Calculated properties

HSE06 (partly with r²SCAN force constants) + T-matrix and Boltzmann transport gives interstitial Al in zinc-blende GaP (F-43m) (charge +1, no free-carrier scattering) (remark: the same calculation in r2SCAN missed its lab check on dopants that give free carriers; the defect's scattering is probably a little low; may not be converged in the phonon mesh) a lattice thermal conductivity at 300 K (1e17 defects/cm³) of 112 W/(m K), a lattice thermal conductivity at 300 K (1e18 defects/cm³) of 103 W/(m K), a lattice thermal conductivity at 300 K (1e19 defects/cm³) of 71.3 W/(m K), a lattice thermal conductivity at 300 K (1e20 defects/cm³) of 35.6 W/(m K) and a lattice thermal conductivity at 300 K (1e21 defects/cm³) of 16.6 W/(m K).